crystal  symmetry  method  energy of mixing from BN and InN in the F-43m structure [meV/atom]
InB3N4  P-43m  PBEsol  700.7